Calculated properties

Nb5GeSb2 (space group I4/mcm) was studied in r2SCAN+rVV10, with independent particles, where its k (film, λ = 193 nm) equals 2.39, its film RI at 193 nm equals 2.35 and its absorber thickness for OD = 3 at λ = 193 nm equals 43 nm.